{"compound": "cluster of 6 Mo atoms on freestanding single-layer MoS2 with one S vacancy per 16 top-layer S sites", "system": "unreacted with the surface", "method": "HSE06+D3(BJ)//r2SCAN+rVV10", "remark": "the same calculation in r2SCAN+rVV10 missed its lab check; the program warned about an electronic state; the flat form isn't level", "energy of the heaped or upright form less the flat-lying form [eV]": -0.12}
{"compound": "a 6-atom Ag cluster on Si(111), with one CH3 on each top Si atom", "system": "unreacted with the surface", "method": "HSE06+D3(BJ)//r2SCAN+rVV10", "remark": "the same calculation in r2SCAN+rVV10 missed its lab check; may include a change of the surface itself", "energy of the heaped or upright form less the flat-lying form [eV]": 0.14}
{"compound": "Co_3/NH-TiN(111) (full NH layer on the next N sites)", "system": "unreacted with the surface", "method": "r2SCAN+rVV10", "remark": "this method missed its lab check; an idealized termination", "energy of the heaped or upright form less the flat-lying form [eV]": 1.49}
{"compound": "a 5-atom Ni cluster on bare cubic TaN(100), distorted", "system": "unreacted with the surface", "method": "RPBE", "remark": "the same calculation in r2SCAN+rVV10 missed its lab check; a soft, vacancy-free slab, unlike the real crystal; the flat form isn't level", "energy of the heaped or upright form less the flat-lying form [eV]": -0.06}
{"compound": "a 4-atom W cluster on hydroxylated α-Al2O3(0001), with 15.3 bridging OH per nm²", "system": "unreacted with the surface", "method": "HSE06+D3(BJ)//r2SCAN+rVV10", "remark": "the same calculation in r2SCAN+rVV10 missed its lab check; may include a change of the surface itself; rests on an intact structure that is metastable against reacting with the surface; the flat form isn't level", "energy of the heaped or upright form less the flat-lying form [eV]": -0.86}